Calculated properties

KLi3Th2Se6 (space group C2/m) by r2SCAN+rVV10 -> formation energy relative to the convex hull 81 meV per atom, cohesive energy 4.57 eV atom⁻¹, theoretical density 5.26 g/cm3, energy of formation including the spin-orbit interaction -1.678 eV atom⁻¹
monoclinic K₃CuP₂S₇ (space group P2₁/c, monoclinic) by r2SCAN+rVV10 -> elastic stiffness C44 7.1 GPa, elastic stiffness C55 8.9 GPa, elastic stiffness C66 1.4 GPa, elastic stiffness C15 -2.7 GPa, elastic stiffness C25 0.3 GPa, elastic stiffness C35 0.0 GPa
SrCoNbO5 (space group C2/c) by r2SCAN+U -> calculated minimum direct band gap 1.60 eV
monoclinic BaAgAuSnSe₄ (space group C2, monoclinic) by r2SCAN+rVV10 -> elastic stiffness C11 67.8 GPa, elastic stiffness C12 24.0 GPa, elastic stiffness C13 28.2 GPa, elastic stiffness C22 43.3 GPa, elastic stiffness C23 23.4 GPa, elastic stiffness C33 59.9 GPa
tetragonal RhIrPt (space group P4/nmm, tetragonal) by DFT (r2SCAN) -> interband contribution to ε2 at 0.5 eV 212, interband contribution to ε2 at 0.75 eV 112, interband contribution to ε2 at 1 eV 63, interband contribution to ε2 at 1.25 eV 45, interband contribution to ε2 at 1.5 eV 37, interband contribution to ε2 at 2 eV 28
Tb3SiBr3 (space group I4132) by hybrid DFT (HSE06) (remark: 4f levels left out) -> calculated band gap Eg 0.00 eV
trigonal AlSnAsO₆ (space group P3̄1c, trigonal) by r2SCAN shifted to the HSE06 gap -> refractive index extrapolated to infinite wavelength 1.91, electronic dielectric constant 3.64, real part of the complex refractive index at 589 nm 1.94, Δn (long-wavelength limit) 0.028, birefringence value (Δn) at λ = 589 nm 0.025, Abbe value 42
monoclinic TaMoAs₄ (space group Cm, monoclinic) by DFT (r2SCAN) -> E_form -0.37 eV atom⁻¹
IrPtAl2 (space group P4/mmm) by DFT (r2SCAN) -> magnetic moment 0.00 μ_B/atom
Li3Pt2P (space group I41/amd) by DFT (r2SCAN) -> ⟨V_Bader⟩(Li) 3.0 Å³, ⟨V_Bader⟩(Pt) 24.4 Å³, ⟨V_Bader⟩(P) 18.1 Å³
trigonal AgAlS₂ (silver aluminum sulfide) (space group P3m1, trigonal) by r2SCAN shifted to the HSE06 gap -> refractive index at 589 nm (E ⊥ c) 2.65, c-axis refractive index at 589 nm 2.86 [measured: AgAlS2 (chalcopyrite, I-42d): refractive index 2.3]
monoclinic Y₆Rh₂Te₃S (space group C2/m, monoclinic) by r2SCAN+rVV10 -> ⟨V_Bader⟩(Y) 16.2 Å³, ⟨V_Bader⟩(Rh) 33.6 Å³, ⟨V_Bader⟩(Te) 39.7 Å³, ⟨V_Bader⟩(S) 28.7 Å³
TiAuIn (space group P63/mmc) by DFT (r2SCAN) -> Vzz(Ti) -3.75 ×10²¹ V/m², asymmetry parameter of the electric field gradient at Ti 0.17, Ti NQCC (absolute value) 22.4 MHz, highest-frequency Ti NQR line 4.78 MHz, Vzz(In) 16.4 ×10²¹ V/m², asymmetry parameter of the electric field gradient at In 0.01
cubic CsBaRhF₆ (space group F4̄3m, cubic) by r2SCAN + SOC -> valence-band spin-orbit splitting ΔSO 0.23 eV, SOC-induced valence-band spin splitting 0.00 meV, conduction-electron spin splitting 0.00 meV
Ba3(BO3)As (space group P63/mmc) by DFT (r2SCAN) -> 4p orbital population per As atom (occupied states) 4.9, band center ε_4p − E_VBM of occupied As states -0.63 eV, 2p orbital population per O atom (occupied states) 5.1, band center ε_2p − E_VBM of occupied O states -4.21 eV
trigonal MgBe₂N₂ (space group P3̄m1, trigonal) by hybrid DFT (HSE06) -> calculated minimum direct band gap 6.56 eV, calculated E_gap with SO coupling 5.39 eV